ferberite (WFeO4); Boltzmann equation in r2SCAN+U (remark: without scattering by spins); r2SCAN+U Boltzmann-transport phonon thermal conductivity anisotropy factor (highest/lowest direction) at room temperature: 2.11; lattice thermal conductivity along the least conductive direction at room temperature (BTE, r2SCAN+U): 3.55 W m⁻¹ K⁻¹; average lattice thermal conductivity at room temperature from the Boltzmann transport equation with r2SCAN+U: 5.24 W m⁻¹ K⁻¹; mean phonon thermal conductivity κph at room temperature and 50 nm grain size calculated using r2SCAN with a Hubbard U correction: 3.7 W m⁻¹ K⁻¹
monoclinic Mn5O8 (C2/m); Boltzmann equation in r2SCAN+U (remark: without scattering by spins); r2SCAN+U Boltzmann-transport phonon thermal conductivity anisotropy factor (highest/lowest direction) at room temperature: 1.72; lattice thermal conductivity along the least conductive direction at room temperature (BTE, r2SCAN+U): 9.59 W m⁻¹ K⁻¹; r2SCAN+U direction-averaged lattice thermal conductivity κL at room temperature: 13.73 W m⁻¹ K⁻¹
triclinic Cr5P4O16 (P-1); Boltzmann equation in r2SCAN+U (remark: without scattering by spins); r2SCAN+U Boltzmann-transport phonon thermal conductivity anisotropy factor (highest/lowest direction) at room temperature: 1.41; lattice thermal conductivity along the least conductive direction at room temperature (BTE, r2SCAN+U): 2.89 W m⁻¹ K⁻¹; average lattice thermal conductivity at room temperature from the Boltzmann transport equation with r2SCAN+U: 3.45 W m⁻¹ K⁻¹; mean phonon thermal conductivity κph at room temperature and 50 nm grain size calculated using r2SCAN with a Hubbard U correction: 2.4 W m⁻¹ K⁻¹
triclinic SrCaCuP2O8 (P-1); Boltzmann equation in r2SCAN+U (remark: without scattering by spins); r2SCAN+U Boltzmann-transport phonon thermal conductivity anisotropy factor (highest/lowest direction) at room temperature: 1.49; lattice thermal conductivity along the least conductive direction at room temperature (BTE, r2SCAN+U): 2.02 W m⁻¹ K⁻¹; r2SCAN+U direction-averaged lattice thermal conductivity κL at room temperature: 2.49 W m⁻¹ K⁻¹
triclinic V3Cu5TlO13 (P-1); Boltzmann equation in r2SCAN+U (remark: without scattering by spins); r2SCAN+U Boltzmann-transport phonon thermal conductivity anisotropy factor (highest/lowest direction) at room temperature: 2.02; lattice thermal conductivity along the least conductive direction at room temperature (BTE, r2SCAN+U): 0.76 W m⁻¹ K⁻¹; r2SCAN+U direction-averaged lattice thermal conductivity κL at room temperature: 1.16 W m⁻¹ K⁻¹
Cu2NiSiO5 (C2/m); Boltzmann equation in r2SCAN+U (remark: without scattering by spins); r2SCAN+U Boltzmann-transport phonon thermal conductivity anisotropy factor (highest/lowest direction) at room temperature: 2.54; lattice thermal conductivity along the least conductive direction at room temperature (BTE, r2SCAN+U): 4.28 W m⁻¹ K⁻¹; average lattice thermal conductivity at room temperature from the Boltzmann transport equation with r2SCAN+U: 6.99 W m⁻¹ K⁻¹; mean phonon thermal conductivity κph at room temperature and 20 nm grain size calculated using r2SCAN with a Hubbard U correction: 2.36 W m⁻¹ K⁻¹
triclinic VNb4O12 (P1); Boltzmann equation in r2SCAN+U (remark: without scattering by spins); r2SCAN+U Boltzmann-transport phonon thermal conductivity anisotropy factor (highest/lowest direction) at room temperature: 1.39; lattice thermal conductivity along the least conductive direction at room temperature (BTE, r2SCAN+U): 2.91 W m⁻¹ K⁻¹; r2SCAN+U direction-averaged lattice thermal conductivity κL at room temperature: 3.62 W m⁻¹ K⁻¹
pyrochlore FeF3; Boltzmann equation in r2SCAN+U (remark: without scattering by spins); r2SCAN+U Boltzmann-transport phonon thermal conductivity anisotropy factor (highest/lowest direction) at room temperature: 1.00; lattice thermal conductivity along the least conductive direction at room temperature (BTE, r2SCAN+U): 5.02 W m⁻¹ K⁻¹; r2SCAN+U direction-averaged lattice thermal conductivity κL at room temperature: 5.02 W m⁻¹ K⁻¹
pyroxene MnSrGe2O6; Boltzmann equation in r2SCAN+U (remark: without scattering by spins); r2SCAN+U Boltzmann-transport phonon thermal conductivity anisotropy factor (highest/lowest direction) at room temperature: 1.35; lattice thermal conductivity along the least conductive direction at room temperature (BTE, r2SCAN+U): 3.86 W m⁻¹ K⁻¹; r2SCAN+U direction-averaged lattice thermal conductivity κL at room temperature: 4.55 W m⁻¹ K⁻¹
cubic Fe4CoZnO8 (F-43m); Boltzmann equation in r2SCAN+U (remark: without scattering by spins); r2SCAN+U Boltzmann-transport phonon thermal conductivity anisotropy factor (highest/lowest direction) at room temperature: 1.00; lattice thermal conductivity along the least conductive direction at room temperature (BTE, r2SCAN+U): 21.34 W m⁻¹ K⁻¹; average lattice thermal conductivity at room temperature from the Boltzmann transport equation with r2SCAN+U: 21.34 W m⁻¹ K⁻¹
orthorhombic NiSeO4 (Cmcm); Boltzmann equation in r2SCAN+U (remark: without scattering by spins); r2SCAN+U Boltzmann-transport phonon thermal conductivity anisotropy factor (highest/lowest direction) at room temperature: 1.43; lattice thermal conductivity along the least conductive direction at room temperature (BTE, r2SCAN+U): 9.27 W m⁻¹ K⁻¹; average lattice thermal conductivity at room temperature from the Boltzmann transport equation with r2SCAN+U: 10.86 W m⁻¹ K⁻¹
triclinic Fe14O15 (P-1); Boltzmann equation in r2SCAN+U (remark: without scattering by spins); r2SCAN+U Boltzmann-transport phonon thermal conductivity anisotropy factor (highest/lowest direction) at room temperature: 1.13; lattice thermal conductivity along the least conductive direction at room temperature (BTE, r2SCAN+U): 5.37 W m⁻¹ K⁻¹; average lattice thermal conductivity at room temperature from the Boltzmann transport equation with r2SCAN+U: 5.69 W m⁻¹ K⁻¹; mean phonon thermal conductivity κph at room temperature and 50 nm grain size calculated using r2SCAN with a Hubbard U correction: 3.5 W m⁻¹ K⁻¹
triclinic Ni9ZnO10 (P-1); Boltzmann equation in r2SCAN+U (remark: without scattering by spins); r2SCAN+U Boltzmann-transport phonon thermal conductivity anisotropy factor (highest/lowest direction) at room temperature: 1.13; lattice thermal conductivity along the least conductive direction at room temperature (BTE, r2SCAN+U): 19.70 W m⁻¹ K⁻¹; average lattice thermal conductivity at room temperature from the Boltzmann transport equation with r2SCAN+U: 21.05 W m⁻¹ K⁻¹
RbMnIO6 (P312); Boltzmann equation in r2SCAN+U (remark: without scattering by spins); r2SCAN+U Boltzmann-transport phonon thermal conductivity anisotropy factor (highest/lowest direction) at room temperature: 6.95; lattice thermal conductivity along the least conductive direction at room temperature (BTE, r2SCAN+U): 1.34 W m⁻¹ K⁻¹; average lattice thermal conductivity at room temperature from the Boltzmann transport equation with r2SCAN+U: 6.65 W m⁻¹ K⁻¹
schafarzikite-type MnSb2O4; Boltzmann equation in r2SCAN+U (remark: without scattering by spins); r2SCAN+U Boltzmann-transport phonon thermal conductivity anisotropy factor (highest/lowest direction) at room temperature: 1.33; lattice thermal conductivity along the least conductive direction at room temperature (BTE, r2SCAN+U): 2.43 W m⁻¹ K⁻¹; r2SCAN+U direction-averaged lattice thermal conductivity κL at room temperature: 2.70 W m⁻¹ K⁻¹
rhombohedral VCaO2 (R-3m); Boltzmann equation in r2SCAN+U (remark: without scattering by spins); r2SCAN+U Boltzmann-transport phonon thermal conductivity anisotropy factor (highest/lowest direction) at room temperature: 1.23; lattice thermal conductivity along the least conductive direction at room temperature (BTE, r2SCAN+U): 26.99 W m⁻¹ K⁻¹; average lattice thermal conductivity at room temperature from the Boltzmann transport equation with r2SCAN+U: 31.05 W m⁻¹ K⁻¹
monoclinic TiNiLiO4 (C2/c); Boltzmann equation in r2SCAN+U (remark: without scattering by spins); r2SCAN+U Boltzmann-transport phonon thermal conductivity anisotropy factor (highest/lowest direction) at room temperature: 1.73; lattice thermal conductivity along the least conductive direction at room temperature (BTE, r2SCAN+U): 6.57 W m⁻¹ K⁻¹; r2SCAN+U direction-averaged lattice thermal conductivity κL at room temperature: 8.18 W m⁻¹ K⁻¹
olivine CoLiAsO4; Boltzmann equation in r2SCAN+U (remark: without scattering by spins); r2SCAN+U Boltzmann-transport phonon thermal conductivity anisotropy factor (highest/lowest direction) at room temperature: 1.67; lattice thermal conductivity along the least conductive direction at room temperature (BTE, r2SCAN+U): 1.69 W m⁻¹ K⁻¹; r2SCAN+U direction-averaged lattice thermal conductivity κL at room temperature: 2.36 W m⁻¹ K⁻¹
tetragonal NiBiO4 (I4_1md); Boltzmann equation in r2SCAN+U (remark: without scattering by spins); r2SCAN+U Boltzmann-transport phonon thermal conductivity anisotropy factor (highest/lowest direction) at room temperature: 1.56; lattice thermal conductivity along the least conductive direction at room temperature (BTE, r2SCAN+U): 6.53 W m⁻¹ K⁻¹; r2SCAN+U direction-averaged lattice thermal conductivity κL at room temperature: 7.74 W m⁻¹ K⁻¹
MgCo2Mn2O8 (Imm2); Boltzmann equation in r2SCAN+U (remark: without scattering by spins); r2SCAN+U Boltzmann-transport phonon thermal conductivity anisotropy factor (highest/lowest direction) at room temperature: 1.16; lattice thermal conductivity along the least conductive direction at room temperature (BTE, r2SCAN+U): 41.68 W m⁻¹ K⁻¹; average lattice thermal conductivity at room temperature from the Boltzmann transport equation with r2SCAN+U: 44.08 W m⁻¹ K⁻¹; mean phonon thermal conductivity κph at room temperature and 20 nm grain size calculated using r2SCAN with a Hubbard U correction: 7.8 W m⁻¹ K⁻¹
rhombohedral Ni4MgO8 (R-3m); Boltzmann equation in r2SCAN+U (remark: without scattering by spins); r2SCAN+U Boltzmann-transport phonon thermal conductivity anisotropy factor (highest/lowest direction) at room temperature: 4.59; lattice thermal conductivity along the least conductive direction at room temperature (BTE, r2SCAN+U): 9.68 W m⁻¹ K⁻¹; r2SCAN+U direction-averaged lattice thermal conductivity κL at room temperature: 32.86 W m⁻¹ K⁻¹
tetragonal MnMg3O4 (I4/mmm); Boltzmann equation in r2SCAN+U (remark: without scattering by spins); r2SCAN+U Boltzmann-transport phonon thermal conductivity anisotropy factor (highest/lowest direction) at room temperature: 1.04; lattice thermal conductivity along the least conductive direction at room temperature (BTE, r2SCAN+U): 19.59 W m⁻¹ K⁻¹; average lattice thermal conductivity at room temperature from the Boltzmann transport equation with r2SCAN+U: 20.12 W m⁻¹ K⁻¹; mean phonon thermal conductivity κph at room temperature and 20 nm grain size calculated using r2SCAN with a Hubbard U correction: 6.37 W m⁻¹ K⁻¹
trigonal Ti4Ni15O24 (P-3m1); Boltzmann equation in r2SCAN+U (remark: without scattering by spins); r2SCAN+U Boltzmann-transport phonon thermal conductivity anisotropy factor (highest/lowest direction) at room temperature: 1.08; lattice thermal conductivity along the least conductive direction at room temperature (BTE, r2SCAN+U): 14.69 W m⁻¹ K⁻¹; r2SCAN+U direction-averaged lattice thermal conductivity κL at room temperature: 15.43 W m⁻¹ K⁻¹
rhombohedral WMn3O6 (R-3); Boltzmann equation in r2SCAN+U (remark: without scattering by spins); r2SCAN+U Boltzmann-transport phonon thermal conductivity anisotropy factor (highest/lowest direction) at room temperature: 1.15; lattice thermal conductivity along the least conductive direction at room temperature (BTE, r2SCAN+U): 1.86 W m⁻¹ K⁻¹; r2SCAN+U direction-averaged lattice thermal conductivity κL at room temperature: 2.05 W m⁻¹ K⁻¹